Calculated properties

Calculations on interstitial H next to interstitial H in wurtzite BeO (P63mc) (charge 0, atom: Be with 1 H at 1.61 Å and 4 O at 1.62 to 1.72 Å, 1.6 Å from the defect) with r2SCAN ΔSCF (remark: such values missed their lab check, which had only other elements; functionals differ on Be's initial-state shifts) yield an initial-state contribution to the Be 1s core-level shift relative to the perfect crystal of 0.62 eV and a final-state contribution to the Be 1s core-level shift relative to the perfect crystal of -0.15 eV. With r2SCAN ΔSCF, we obtain for a Be_Ga-Sn_Ga pair in beta-gallium sesquioxide (charge 0, on the Ga site with 4 O at 1.84 to 1.87 Å and the Ga site with 6 O at 1.94 to 2.08 Å, atom: Be with 4 O at 1.62 to 1.91 Å, part of the defect) (remark: such values missed their lab check, which had only other elements; functionals differ on Be's initial-state shifts) an initial-state Be 1s binding-energy shift with respect to the Be_Ga defect with charge -1 of 0.26 eV and a final-state contribution to the Be 1s core-level shift relative to Be on the Ga site in charge state -1 of 0.07 eV. Calculations on a Sc_Ga-Be_i pair in gallium mononitride (charge +2, atom: Be with 3 N at 1.63 to 1.68 Å and 5 Ga at 2.24 to 2.57 Å, part of the defect) with r2SCAN ΔSCF (remark: such values missed their lab check, which had only other elements; functionals differ on Be's initial-state shifts) yield an initial-state Be 1s binding-energy shift with respect to the Be_Ga defect with charge -1 of 2.46 eV and a final-state contribution to the Be 1s core-level shift relative to Be on the Ga site in charge state -1 of 0.04 eV.